crystal; space group; system; functional; remark; result
InAlSb2; P-4m2; +1% uniaxial strain along [100], other dimensions held; PBE+D3(BJ); -; lowest Γ-point phonon frequency excluding acoustic modes (imaginary reported as negative) 48.62 1/cm
GeSnO4; P321; -; LAK; doubtful: it includes the strain energy of another functional's geometry; formation energy per atom -1.64 eV per atom
V₄HgCdO₈; F-43m; -; DFT-PBE; not the ground state; magnetization M 0.57 μB per atom
w-boron nitride; -; +1.6% biaxial strain in the (11-20) plane; GLLB-SC; -; electron band mass 0.43 mₑ
TaSnTe₄; P-6m2; -; PET-MAD-S 1.6 (machine-learned potential); doubtful: it includes the strain energy of another functional's geometry; formation energy per atom -0.10 eV per atom
ordered Si₁.₅Ge₁.₅N₄; Pm; -0.75% biaxial strain in the (001) plane; DFT-PBEsol; -; "largest N–ligand distance in the first coordination shell 1.853 Å; relative change in the (001) interplanar spacing 0.576 %"
Al₃BiO₆; R3; -; r2SCANh; -; computed lowest direct bandgap 3.918 eV
NbTaScYO₈; P2; -; DFT-r2SCAN; -; electron band mass 2.25 mₑ
MgCaS₂; R-3m; -; MACE-MPA-0 (machine-learned potential); -; "C44 44.30 GPa; Poisson's ratio (Hill) 0.237; polycrystalline longitudinal elastic wave velocity vl 6.841 km/s; transverse wave speed cT in a polycrystalline solid 4.018 km/s; Debye temperature ΘD from the average sound velocity 484.8 K"
SiIn; I-4m2; -; DFT-PBE; -; volume 21.4 Å³ per atom
LaTaO4; P2/c; -; HSE06@PBE; -; computed band gap 5.82 eV
hafnium disilicide; I4/mmm; -; DFT-r2SCAN; without LO-TO splitting; highest optical phonon frequency at Γ 292 1/cm
Ga₂NP; Cm; +1.5% uniaxial strain along [001]; DFT-PBEsol; -; "E_strained − E_unstrained 1.664 meV per atom; applied uniaxial stress (σ > 0 for tension) 2.552 GPa"
germanium selenide; -; sheet, +0.8% biaxial strain in its plane; HSE06@PBE; -; electron affinity χ 3.21 eV
NiPtGeSi; Pmn2₁; +3% uniaxial strain along [010]; MACE-MPA-0 (machine-learned potential); -; volume 14.6 Å³ per atom
Zn₅MgSTe₅; P3m1; -; HSEsol; -; computed lowest direct bandgap 1.444 eV